crystal, space group, case, theory, remark, result
(101)-oriented alpha-cristobalite SiO2 with 4.9 Q3 Si-OH surface sites per nm², -, "band of the Si-O stretch of OH bonded to Si (mixed with the bend of OH bonded to Si; motion of the slab's own bonds; the lower in wavenumber of 2 such; one mode per cell) at the reacting site before the step O-HfCl3* + Me2NNH2 → O-HfCl2(NHNMe2)* + HCl (earlier: HfCl4 binds at O-H and loses Cl as HCl), lateral cell size 1.6 nm²", rev-vdW-DF2, such values missed their lab check in r2SCAN+rVV10, harmonic wavenumber 867 cm-1
"GaAs(110), with one OH on each top Ga and one H on each top As", -, "band of the Ga-O stretch of OH bonded to Ga (4 modes per cell) at the reacting site before the step O-H* + SiMe3(NMe2) → O-SiMe3* + HNMe2, 1.4 nm² cell", r2SCAN+rVV10, -, harmonic wavenumber (intensity-weighted mean) 629 cm-1; harmonic wavenumber with D in place of H 638 cm-1
polar orthorhombic HfO2, "Pca2_1, #29", "(Ti(Hf)–H(i)) defect complex, charge 0, C1 symmetry, local vibrational mode: the highest of 3, mainly a stretch of O-H", HSE06 at r2SCAN's lattice, -, harmonic wavenumber 3694 cm-1
hydroxylated monoclinic ZrO2(001) slab carrying 7.5 bridging OH groups per square nanometer, -, "band of the O-H stretch of OH bonded to Hf and two Zr (one mode per cell) at the reacting site after the step O-H* + HfCl4 → O-HfCl3* + HCl, lateral cell size 1.1 nm²", GGA-PBEsol, such values missed their lab check in r2SCAN+rVV10; the product may have lower forms, harmonic wavenumber 3601 cm-1
amorphous InGaZnO4 with 6.9 OH per nm², -, "band of the Hf-O stretch of OH bonded to Hf and In (mixed with the In-O stretch of OH bonded to Hf and In; one mode per cell) at the reacting site after the step O-HfCl3* + H2O → O-HfCl2(OH)* + HCl (earlier: HfCl4 binds at O-H and loses Cl as HCl), 1.2 nm² cell", GGA-PBEsol, "such values missed their lab check in r2SCAN+rVV10; one small patch, and a learned potential made the glass; other bonds also changed, which the equation doesn't show; the product may have lower forms; less sure, as it couples to atoms that were held", harmonic wavenumber 348 cm-1
wurtzite GaN, "P6_3mc, #186", "(Sc(Ga)–N(i)) defect complex, charge -1, C1 symmetry, local vibrational mode: the highest of 5, an asymmetric N-N-Ga stretch", RPBE at r2SCAN's lattice, the structure may be metastable in r2SCAN, harmonic wavenumber 1086 cm-1
"hydroxylated α-Al2O3(0001), with 15.3 bridging OH per nm²", -, "band of the Si-O stretch of O bonded to two Al and Si (one mode per cell) at the reacting site after the step O-H* + O-SiMe2(NMe2)* → (O)2SiMe2* + HNMe2 (earlier: SiMe2(NMe2)2 binds at O-H and loses NMe2 as HNMe2), 1.4 nm² cell", GGA-PBEsol, such values missed their lab check in r2SCAN+rVV10; the product may have lower forms, harmonic wavenumber 958 cm-1
bare Si(001)-2×1, -, "band of the scissor of BH2 bonded to C and Si (one mode per cell) at the reacting site after the step BH3(g) → BH2* + H* (at the two atoms of one dimer (bare Si and bare C)), lateral cell size 2.4 nm²", r2SCAN+rVV10, the product may have lower forms, harmonic wavenumber 1211 cm-1; harmonic wavenumber with D in place of H 862 cm-1
amorphous Si3N4 with 4.3 NH2 and 4.3 NH per nm², -, "band of the umbrella of CH3 bonded to N (6 modes per cell) at the reacting site after the step N-H* + Hf(NMe2)4 → N-Hf(NMe2)3* + HNMe2, 1.2 nm² cell", GGA-PBEsol, "such values missed their lab check in r2SCAN+rVV10; one small patch, and a learned potential made the glass; the product may have lower forms", harmonic wavenumber (intensity-weighted mean) 1372 cm-1
adsorbate-free hexagonal La2O3(0001), -, "band of the umbrella of CH3 bonded to N (mixed with the antisymmetric deformation of CH3 bonded to N; 2 modes per cell) at the reacting site after the step SiMe3(NMe2) → SiMe3* + NMe2*, lateral cell size 1.2 nm²", rev-vdW-DF2, such values missed their lab check in r2SCAN+rVV10; the product may have lower forms, harmonic wavenumber (intensity-weighted mean) 1383 cm-1
4H-SiC, "P6_3mc, #186", "Mg(Si) center, 4H polytype, charge 0, C3v symmetry, local vibrational mode: the 3rd highest of 3, mostly of atoms other than the defect's Mg, degenerate, in a phonon gap", HSE06 at r2SCAN's lattice, "its lab check passed, but had no case like this", "harmonic wavenumber (96-site cell, one k-point) 638 cm-1"
rock salt MgO, -, "(Li(Mg)–N(O)) defect complex, charge +3, Cs symmetry, local vibrational mode: the 2nd highest of 3, an asymmetric O-N-O stretch", PBEsol at r2SCAN's lattice, "its lab check passed, but had no case like this", harmonic wavenumber 879 cm-1
Mo(110) (clean), -, "band of the bend of CH bonded to two C and Co (mixed with the C-C stretch of CH bonded to two C and Co; the 4th highest in wavenumber of 6 such; 2 modes per cell) at the reacting site after the step CoCp(CO)2 → Co(C5H5)(CO)* + CO*, lateral cell size 1.1 nm²", rev-vdW-DF2, such values missed their lab check in r2SCAN+rVV10; the product may have lower forms, harmonic wavenumber (intensity-weighted mean) 976 cm-1
cubic AlAs, -, "(O(As)–H(i)) defect complex, charge +2, Cs symmetry, local vibrational mode: the highest of 7, mainly a stretch of O-H", RPBE at r2SCAN's lattice, -, "harmonic wavenumber (64-site cell, one k-point) 3406 cm-1"
Ru(0001) (clean), -, "band of the Al-O stretch of O bonded to Al, C and Ru (one mode per cell) at the reacting site after the step AlMe2(OiPr) → AlMe(OiPr)* + Me*, lateral cell size 1.0 nm²", GGA-PBEsol, such values missed their lab check in r2SCAN+rVV10; the product may have lower forms, harmonic wavenumber 492 cm-1
2H-WSe2, -, "(O(Se)–P(Se)) defect complex, 2H polytype, at the measured lattice, charge 0, C1 symmetry, local vibrational mode: the 6th highest of 7, mainly a stretch of W-P", r²SCAN, -, harmonic wavenumber 347 cm-1
bare Ir(111), -, "band of the antisymmetric deformation of CH3 bonded to N (the higher in wavenumber of 2 such; 2 modes per cell) at the reacting site after the step SiMe3* → SiMe2* + Me* (earlier: SiMe3(NMe2) dissociates at its bond to NMe2), 1.0 nm² cell", rev-vdW-DF2, such values missed their lab check in r2SCAN+rVV10; the product may have lower forms, harmonic wavenumber (intensity-weighted mean) 1420 cm-1
quartz-type GeO2, -, "P(Ge) center, charge +1, C2 symmetry, local vibrational mode: the highest of 9", RPBE at r2SCAN's lattice, "its lab check passed, but had no case like this", harmonic wavenumber 1032 cm-1
bixbyite In2O3, -, "(Mo(In)–O(i)) defect complex, charge +1, C1 symmetry, local vibrational mode: the 2nd highest of 6", HSE06 at r2SCAN's lattice, "its lab check passed, but had no case like this", harmonic wavenumber 727 cm-1
ZB InP, -, "(Be(In)–Sn(In)) defect complex, charge 0, Cs symmetry, local vibrational mode: the 3rd highest of 6", RPBE at r2SCAN's lattice, -, "harmonic wavenumber (64-site cell, one k-point) 427 cm-1"
"SH/H-terminated Ge(100)-(2×1) (one of each per dimer, all SH on the same side of the dimer row)", -, "band of the Ge-S stretch of SH bonded to Ge (2 modes per cell) at the reacting site after the step S-H* + Hf(NMe2)4 → S-Hf(NMe2)3* + HNMe2, lateral cell size 1.3 nm²", r2SCAN+rVV10, the product may have lower forms, harmonic wavenumber (intensity-weighted mean) 369 cm-1; harmonic wavenumber with D in place of H 365 cm-1
CaF2, "Fm-3m, #225", "H(i) center, charge -1, Oh symmetry, local vibrational mode: the only one, 3-fold degenerate", RPBE at r2SCAN's lattice, -, harmonic wavenumber 943 cm-1
In0.5Ga0.5P(001)-(2×2):H, -, "gain peak (mostly the antisymmetric C-H stretch of CH3 bonded to Zn) in the infrared difference spectrum (after less before, reacting groups only, field normal to the surface, 20 cm-1 line width) of the step Zn(CH3)2(g) + H* → ZnCH3* + CH4(g) (at a surface P atom; with one H on each dimer), lateral cell size 1.3 nm²", r2SCAN+rVV10, the product may have lower forms, harmonic wavenumber 3113 cm-1
2H-MoS2, -, "(C(S)–W(Mo)) defect complex, 2H polytype, at the measured lattice, charge 0, Cs symmetry, local vibrational mode: the highest of 3, mainly a stretch of W-C", RPBE, -, harmonic wavenumber 636 cm-1
cuprite Cu2O, -, "(Cl(O)–H(i)) defect complex, charge 0, C1 symmetry, local vibrational mode: the 2nd highest of 3", PBEsol at r2SCAN's lattice, the structure may be metastable in r2SCAN; may depend on the cell's size and k-points, harmonic wavenumber 1309 cm-1
wurtzite AlN, P63mc, "Hf on Al's site next to interstitial H, charge 0, Cs symmetry, local vibrational mode: the 3rd highest of 3", HSE06 at r2SCAN's lattice, -, harmonic wavenumber 1281 cm-1